{"compound": "amorphous Ga2O3", "system": "Ga atom (bonded to 4 O; to 5 O without the defect; 2.28 Å from the defect) at an O vacancy (charge +2; the missing O was bonded to 3 Ga; nearest metals Ga at 2.3 Å, Ga at 2.3 Å, Ga at 2.5 Å, Ga at 3.1 Å and Ga at 3.1 Å)", "method": "r²SCAN", "remark": "not checked against measurements; a learned potential made the glass; without the cell's charged background, about 0.2 eV higher per unit of positive charge; with the core hole its sign may differ", "initial-state Ga 1s core-level shift (CLS) from the mean Ga binding energy in the defect-free film [eV]": 0.32, "change in the atom's initial-state Ga 1s binding energy on introducing the defect [eV]": 0.75}
{"compound": "amorphous In-Ga-O with In:Ga = 1:2", "system": "Ga atom (bonded to 5 O; to 4 O without the defect; 3.58 Å from the defect) at an O vacancy (charge 0; the missing O was bonded to 3 Ga; nearest metals Ga at 1.6 Å, Ga at 2.0 Å, Ga at 2.1 Å, In at 3.3 Å and Ga at 3.4 Å)", "method": "r²SCAN", "remark": "not checked against measurements; a learned potential made the glass; includes a lasting rearrangement of the glass; with the core hole its sign may differ", "initial-state Ga 1s core-level shift (CLS) from the mean Ga binding energy in the defect-free film [eV]": -0.25, "change in the atom's initial-state Ga 1s binding energy on introducing the defect [eV]": -0.18}
{"compound": "amorphous In-Ga-O with In:Ga = 1:5", "system": "Ga atom (bonded to 4 O; 3.43 Å from the defect) at interstitial H (charge +1; as a hydroxyl; nearest metals Ga at 2.3 Å, Ga at 2.6 Å, Ga at 2.8 Å, Ga at 2.8 Å and Ga at 2.8 Å)", "method": "r²SCAN", "remark": "not checked against measurements; a learned potential made the glass; without the cell's charged background, about 0.2 eV higher per unit of positive charge; with the core hole its sign may differ", "initial-state Ga 1s core-level shift (CLS) from the mean Ga binding energy in the defect-free film [eV]": -0.14, "change in the atom's initial-state Ga 1s binding energy on introducing the defect [eV]": 0.11}
{"compound": "amorphous Ga-Zn-O with Ga:Zn = 5:1", "system": "Ga atom (bonded to 4 O; to 5 O without the defect; 3.69 Å from the defect) at an O vacancy with one H 3.9 Å away (charge +1; as H on metal; the missing O was bonded to 3 Ga; the metals nearest to the vacant site are Ga at 1.8 Å, Ga at 2.1 Å, Ga at 2.4 Å, Ga at 2.9 Å and Ga at 3.2 Å)", "method": "r²SCAN", "remark": "not checked against measurements; a learned potential made the glass; without the cell's charged background, about 0.2 eV higher per unit of positive charge; with the core hole its sign may differ", "initial-state Ga 1s core-level shift (CLS) from the mean Ga binding energy in the defect-free film [eV]": -0.12, "change in the atom's initial-state Ga 1s binding energy on introducing the defect [eV]": 0.00}
{"compound": "amorphous Ga-Zn-O with Ga:Zn = 2:1", "system": "Ga atom (bonded to 4 O; 2.93 Å from the defect) at an O vacancy with one H 4.1 Å away (charge -1; as H on metal; the missing O was bonded to 2 Ga and 1 Zn; the metals nearest to the vacant site are Zn at 1.3 Å, Ga at 1.4 Å, Ga at 2.5 Å, Ga at 3.3 Å and Ga at 3.7 Å)", "method": "r²SCAN", "remark": "not checked against measurements; a learned potential made the glass; metals trap two of the electrons; includes a lasting rearrangement of the glass; without the cell's charged background, about 0.2 eV higher per unit of positive charge; with the core hole its sign may differ", "initial-state Ga 1s core-level shift (CLS) from the mean Ga binding energy in the defect-free film [eV]": -0.03, "change in the atom's initial-state Ga 1s binding energy on introducing the defect [eV]": -0.16}
{"compound": "amorphous Ga-Zn-O with Ga:Zn = 1:1", "system": "Ga atom (bonded to 4 O; 3.40 Å from the defect) at an O vacancy with one H 2.4 Å away (charge -1; as H on metal; the missing O was bonded to 1 Ga and 2 Zn; the metals nearest to the vacant site are Ga at 1.4 Å, Zn at 1.6 Å, Zn at 1.7 Å, Ga at 3.3 Å and Ga at 3.4 Å)", "method": "r²SCAN", "remark": "not checked against measurements; a learned potential made the glass; metals trap two of the electrons; without the cell's charged background, about 0.2 eV higher per unit of positive charge; with the core hole its sign may differ", "initial-state Ga 1s core-level shift (CLS) from the mean Ga binding energy in the defect-free film [eV]": 0.05, "change in the atom's initial-state Ga 1s binding energy on introducing the defect [eV]": -0.04}
{"compound": "low-density a-InGaZnO₄ (ρ = 4.75 g/cm³)", "system": "Ga atom (bonded to 4 O; 3.18 Å from the defect) at interstitial H (charge +1; as a hydroxyl; nearest metals Ga at 2.4 Å, Zn at 2.6 Å, In at 2.7 Å, Ga at 3.2 Å and Zn at 3.3 Å)", "method": "r²SCAN", "remark": "not checked against measurements; a learned potential made the glass; includes a lasting rearrangement of the glass; without the cell's charged background, about 0.2 eV higher per unit of positive charge; with the core hole its sign may differ", "initial-state Ga 1s core-level shift (CLS) from the mean Ga binding energy in the defect-free film [eV]": 0.02, "change in the atom's initial-state Ga 1s binding energy on introducing the defect [eV]": 0.37}